Calculated properties

Calculations on a tungsten substitutional (W_Ge) in diamond-cubic Ge with r²SCAN with HSE06 band edges (remark: an unsure finite-size correction; spin-orbit coupling matters here, and is left out; less sure for a partly filled d or f shell; a charge may not be stable; this method missed its lab check) yield a (-1/0) thermodynamic transition level above the valence band edge of 0.66 eV and a (-1/0) thermodynamic transition level below the conduction band edge of 0.10 eV. With LAK on r²SCAN geometries, we obtain for an O atom (bonded to 3 In and 1 Zn; 3.44 Å from the defect) at interstitial H (charge -1; as a hydroxyl; nearest metals In at 2.5 Å, In at 2.6 Å, In at 2.8 Å, In at 2.8 Å and Zn at 3.4 Å) in amorphous In-Ga-Zn oxide (In:Ga:Zn = 10:1:1) (remark: such values missed their lab check; a learned potential made the glass; it may ionize in a larger cell; metals trap two of the electrons, and in HSE06 such forms are almost never as stable as charge +1) an oxygen-17 quadrupolar coupling C_Q of -2.78 MHz. With rev-vdW-DF2, we obtain for NiI2(a) → NiI(a) + I(a) on the Ni(111) facet (remark: the saddle has no imaginary mode on a rigid slab) a TS Ni···I distance (bond cleavage) of 3.76 Å, a total net Bader charge of the adsorbed species in the TS geometry of -0.22 e and a zero-point energy contribution to the forward activation barrier of -0.01 eV. With TASK, we obtain for O vacancy near the amorphous Al2O3/amorphous InGaZnO4 interface (6.6 Å deep in a-InGaZnO4, measured from interface 2) (remark: one site in one model; shallow levels aren't counted; includes a wider rearrangement of the stack; a lower structure may be missing) an equilibrium charge state for EF = E_VBM of a-InGaZnO4 of 2 e and a thermodynamically stable charge state for EF at the a-InGaZnO4 CBM of 0.00 e. With rev-vdW-DF2//r²SCAN+rVV10, we obtain for the reaction Zn* + 2 Cl* + CH3OH(g) → Zn vacancy + ZnCl(OCH3)(g) + HCl(g) at a top Zn atom (originally bonded to 4 Cl) on δ-ZnCl2(100) (1.82 nm² cell) (remark: r2SCAN+rVV10 missed its lab check on which materials etch) an overall reaction energy, normalised to the number of atoms removed of 3.18 eV. With r²SCAN+rVV10, we obtain for Zn-substituted wurtzite Al0.75Sc0.25N, 18.8% on cation sites, with 6.25% of N sites vacant to compensate (fully relaxed, single Al27Sc12Zn9N45 SQS) (remark: this method missed its lab check) a kt^2 of 18.1 %. Calculations on a t-HfO2 (101) slab in vacuum (P42/nmc, 6 cation layers) (indexed on a 3.6 × 3.6 × 5.2 Å cell, bare, doped with 1 Y for Hf and 1 interstitial H per 45 Å² cell, dopants in the outermost cation layer) with r²SCAN+rVV10 (remark: not checked against measurements; the doped film is only metastable; the k-mesh can miss a band edge) yield an IP (surface near the dopants) of 5.69 eV, an IE (face away from the dopants) of 7.16 eV, a surface electron affinity on the side of the slab closer to the dopants of 1.10 eV, an electron affinity (EA) at the face farther from the dopants of 2.56 eV and a calculated band-gap energy (counting any surface states) of 4.60 eV. With HSE06 on r²SCAN geometries, we obtain for an O atom (neighbours Ga at 1.85 Å (which has 4 O), Zn at 1.97 Å (4 O), Ga at 2.09 Å (5 O), Zn at 2.11 Å (6 O); 2.4 Å from the defect) at interstitial H (charge 0; as H on metal; nearest metals Zn at 1.7 Å, Ga at 2.2 Å, Zn at 2.8 Å, Ga at 2.8 Å and Ga at 3.0 Å) in amorphous InGaZnO4 (remark: a learned potential made the glass; this form is never the stable one in HSE06) a s contribution to the local spin moment in the PAW sphere of 0.003 electrons and a p spin population ρp inside the atom's PAW sphere of 0.054 electrons. Calculations on a surface Hf atom (bonded to 4 O and 2 F, and to O of the adsorbate; 1.0 Å below the adsorbate-free surface's top heavy atom) beside intact adsorbed MeOH on (001) facet of monoclinic-phase HfO2, fluorinated to 7.6 bridging F per nm² (adsorbate coverage of 0.95 per nm²) with PBEsol ΔSCF on r²SCAN+rVV10 geometries (remark: its lab check passed, but had no case like this; one of several forms of this termination; the surface is metastable, as it has a lower form; its calibration, in a metal, may not carry over; less sure for a transition metal in a compound) yield a Hf 4f7/2 core ionization energy (relative to the vacuum level of the surface with no adsorbate, calibrated using one experimental peak) of 22.30 eV. With B3LYP-D4/C-PCM, we obtain for the first intermediate in the aqueous cleavage of the Zr-O bond of Zr(OH)3-OSi(OH)3 (a cluster model of a silicate of Zr) by HF (3 further explicit waters, etchant at 1 mol/L, a path on which the metal first binds the new group; at this point: with the bond whole and a new group other than water on the metal) a Zr–O(leaving group) distance of 2.041 Å, a zirconium–fluorine distance in the new bond of 2.011 Å and an angle between the newly formed bond and the leaving-group bond of 155 degrees. Calculations on a Si dangling bond (backed by three C) with added SH near the interface of SiO2 on the polar faces of 4H-SiC (0.8 Å into the 4H-SiC from interface 1, the Si face, (0001), of 4H-SiC against SiO2) with HSE06 (remark: one site in one model) yield an integrated spin density in charge state +1 of 1 μB and a largest Hirshfeld-projected spin on any one atom, an S atom, charge state +1 of 0.62 μB. With HSE06 on r²SCAN geometries, we obtain for an In atom (neighbours O at 2.10, 2.10, 2.12, 2.13, 2.37 and 2.52 Å; nearest metal In at 3.05 Å; 4.2 Å from the defect) at an O vacancy (charge +1; the missing O was bonded to 2 In and 2 Zn; nearest metals In at 1.8 Å, Zn at 2.0 Å, In at 2.6 Å, Zn at 3.0 Å and Zn at 3.0 Å) in amorphous In-Zn oxide (In:Zn = 1:2) (remark: not checked against measurements; a learned potential made the glass; this method's Ga and In couplings were 30 to 70% too small in two measured radicals; the isotropic part lacks core polarization; this form is never the stable one in HSE06) an isotropic hyperfine parameter a for In-115 of 16.5 MHz, a smallest-magnitude eigenvalue of the In-115 hyperfine matrix of 15.1 MHz, a ¹¹⁵In hyperfine coupling tensor principal component (intermediate in magnitude) of 15.6 MHz and a ¹¹⁵In A-tensor principal value (largest by absolute value) of 18.7 MHz. Calculations on an S atom (in a molecule with no bond to the surface; bonded to 3 O and C) of intact adsorbed MeSO3H on a-SiO2 functionalized with OH at 4.1 groups/nm² (adsorbate coverage of 0.69 per nm²) with PBEsol ΔSCF on r²SCAN+rVV10 geometries (remark: not checked against measurements; one small patch, and a learned potential made the glass; the surface is metastable, as it has a lower form) yield a S 2p3/2 BE shift relative to S coordinated to 3 O and one C in methanesulfonic acid (MSA) vapor of -0.63 eV. With r²SCAN+rVV10//rev-vdW-DF2, we obtain for SiCl3CH3(a) → SiCl2CH3(a) + Cl(a) on the Mo(110) facet (remark: not checked against measurements) a surface reaction energy ΔE, each adsorbate in its own cell of -2.70 eV. Calculations on a pseudomorphic Au film on Al(111) with rev-vdW-DF2 (remark: the same calculation in r2SCAN+rVV10 missed its lab check on wetting) yield a formation energy per atom of monolayer 1 relative to the unstrained bulk metal (negative = wetting) of -0.30 eV, an incremental formation energy per atom of layer 2 vs. unstrained bulk metal of -0.02 eV, an incremental formation energy per atom of layer 3 vs. unstrained bulk metal of 0.05 eV, an areal energy cost of depositing the first monolayer from the bulk metal (negative if favorable) of -0.68 J/m2, a −E_ads per atom for the first monolayer, relative to free atoms (positive = bound) of 3.67 eV and a subsurface burial energy of the first monolayer, per atom (negative if burial is favored) of -0.05 eV. With r²SCAN+rVV10, we obtain for the etch step (*Si)SiF3 + H2O(g) → *SiH + SiF3(OH)(g) (H2O breaking the last Si-Si back bond; once the site has reacted with 2 HF) on Si(100)(2×1)-H, one H atop each dimer atom (cell area 1.18 nm²) a length of the Si–H bond formed in the reaction, in the product geometry of 1.48 Å. Calculations on the open [11-2] step on the (111) surface of Ir (Fm-3m, cubic) (Ir atom coordinated by 8 atoms within 3.25 Å, non-reconstructed (132) vicinal with single-height steps separating terraces of width 5.4 Å) with GGA-PBEsol yield a displacement Δz from the ideal bulk site along the outward normal of the vicinal surface of -0.11 Å, an average bond length change relative to bulk of -1.7 % and an occupied d-band center relative to the Fermi level of -3.11 eV. With rev-vdW-DF2, we obtain for the reaction Rh(CH2CHCH2)2* + O* → Rh(CH2CHCH2)(CH2CHCH)* + OH* on Rh(211) (remark: this method missed its lab check) an activation energy Ea (reference: reactants adsorbed separately) of 1.40 eV. With r²SCAN-D4//PBE0-D3(BJ), we obtain for the gas-phase reaction InH2(SH) → InH + H2S (remark: not checked against measurements) an enthalpy of reaction at 298 K of 109.3 kJ/mol. With ωB97M-V//ωB97X-D3(BJ), we obtain for the gas-phase dipolar dissociation e⁻ + InBr → In⁺ + Br⁻ + e⁻ (remark: not checked against measurements) a 0 K thermochemical threshold energy of 6.31 eV. With ωB97M-V without VV10//ωB97X-D3(BJ), we obtain for gaseous SbCl3(NH3) (name: amminetrichloroantimony) (remark: not checked against measurements) a static isotropic electronic polarizability α_iso of 14.9 Å^3. Calculations on the complex of WHCl4 with SiH3SiH2Cl formed when WCl5 and Si2H6 exchange ligands in the gas phase (doublet state) with ωB97M-V//ωB97X-D3(BJ) (remark: not checked against measurements; strong spin-orbit coupling is left out) yield a H_rel (298 K, separated reactants as zero) of -30.6 kJ/mol. Calculations on a neutral Sc atom interacting with a neutral Zn atom in vacuum (lowest state found, classical two-body scattering using the repulsive portion of V(R), COM collision energy) with scalar-relativistic CCSD(T) (remark: not checked against measurements) yield a diffusion cross section at 100 eV of 3.49 Å², a diffusion cross section at 300 eV of 2.03 Å², a diffusion cross section at 1000 eV of 1.04 Å² and a diffusion cross section at 3000 eV of 0.532 Å². Calculations on an In atom (bonded to 6 O; 3.67 Å from the defect) at an O vacancy holding one H (charge -1; as H on metal; the missing O was bonded to 3 In and 1 Ga; nearest metals Ga at 1.3 Å, In at 1.7 Å, In at 2.6 Å, In at 2.6 Å and In at 3.7 Å) in amorphous In-Ga mixed oxide with a molar In-to-Ga ratio of 3:1 with HSE06 on r²SCAN geometries (remark: such values missed their lab check, which had only other elements; a learned potential made the glass; metals trap two of the electrons, and in HSE06 such forms are almost never as stable as charge +1; the sign means little, as η is near 1) yield a ¹¹⁵In quadrupolar coupling constant C_Q of 158 MHz. With r²SCAN+rVV10, we obtain for B-doped m-ZrO2 (P21/c), 6.25 cat% B, with 1.56% compensating O vacancies (fully relaxed, single Zr30B2O63 SQS) a mean BEC of B of 2.54 e, a mean BEC of Zr of 5.25 e and a mean BEC of O of -2.58 e. Calculations on antisite disorder in Al3Zr (I4/mmm) (D023 structure, long-range order parameter 0.00, where 1 is ordered and 0 random) with GGA-PBEsol (remark: the lattice partly rebuilt itself on relaxing; a cell changed shape, which a film might not allow) yield a volumetric mass density of 4.00 g cm⁻³ and a ΔV/V0 vs. the defect-free crystal with equal site count (uncertainty ≥ 0.5 percentage points) of 4.8 %. With r²SCAN, we obtain for O vacancy near the amorphous Al2O3/amorphous InGa3Zn2O8 interface (site in the amorphous Al2O3 film, 3.2 Å off interface 1, CN = 4 (Al), electron chemical potential at the a-InGa3Zn2O8 VBM, with respect to O2 molecules) (remark: one site in one model; not checked against measurements) an E_f (q = +1) of 3.83 eV and an E_f (q = 0) of 6.93 eV. Calculations on an O atom (bonded to 3 In and 1 Zn; 3.38 Å from the defect) at interstitial H (charge -1; as a hydroxyl; nearest metals Ga at 2.3 Å, Zn at 2.4 Å, Zn at 2.5 Å, Ga at 2.6 Å and In at 2.8 Å) in amorphous phase of In-Ga-Zn-O with 1:1:2 cation stoichiometry with r²SCAN (remark: not checked against measurements; a learned potential made the glass; metals trap two of the electrons, and in HSE06 such forms are almost never as stable as charge +1; includes a lasting rearrangement of the glass; without the cell's charged background, about 0.2 eV higher per unit of positive charge; with the core hole its sign may differ) yield an initial-state O 1s binding energy relative to the average for oxygen in the defect-free film of -0.03 eV and a defect-induced initial-state shift in the O 1s binding energy of the same atom of -0.28 eV. With transition-state theory on r²SCAN-D4//PBE0-D3(BJ), we obtain for the gas-phase reaction Li(iPr-amd) + H2O → Li(OH) + HiPr-amd (iPr-amd: N,N'-diisopropylacetamidinato) (remark: not checked against measurements; the saddle lies below the separated products; the reactants first form a complex; the barrier from the reactants' complex may be much higher) a log10(k′/s⁻¹), with k′ the pseudo-first-order rate constant at 100 Pa co-reactant and 200 °C of 3.5, a log10(k′/s⁻¹), with k′ the pseudo-first-order rate constant at 100 Pa co-reactant and 300 °C of 4.2 and a log10(k′/s⁻¹), with k′ the pseudo-first-order rate constant at 100 Pa co-reactant and 400 °C of 4.6. With r²SCAN, we obtain for the zinc–fluorine complex (Zn_Al–F_O) in corundum (Al2O3) (defect charge of 0) (remark: such values missed their lab check) an initial-state O 1s core-level binding energy shift relative to pristine bulk for an atom 2.1 Å from the defect center (3rd highest value among 3 inequivalent site types at that distance) of -0.27 eV, an initial-state O 1s core-level binding energy shift relative to the pristine crystal for an atom 2.1 Å from the defect center (2nd highest value among 3 inequivalent site types at that distance) of -0.17 eV, an initial-state O 1s BE shift vs. pristine bulk (one atom at 2.1 Å from the defect center, highest-valued of 3 distinct environments there) of -0.05 eV, an O 1s initial-state CLS (binding-energy scale, perfect-crystal reference) of one atom at a distance of 2.2 Å from the defect centre of -0.31 eV, an O 1s initial-state CLS (binding-energy scale, perfect-crystal reference) of one atom at a distance of 2.7 Å from the defect centre of 0.12 eV and an O 1s initial-state CLS (binding-energy scale, perfect-crystal reference) of one atom at a distance of 3.0 Å from the defect centre of -0.25 eV. With r²SCAN, we obtain for antimony incorporated on the cobalt sublattice (Sb_Co) in fluorite-type CoSi2 (Fm-3m, cubic) (remark: not checked against measurements) a diagonal component of the isotropic elastic dipole tensor, P11 = P22 = P33 (positive for lattice expansion) of 25.5 eV. With RPBE//rev-vdW-DF2, we obtain for the reaction Al(CH3)2F* → Al(CH3)2* + F* on Ru(0001) (remark: only an estimate, as no saddle converged; a reactant or product has no intact minimum) a TS energy vs. gas-phase reactant of 0.39 eV.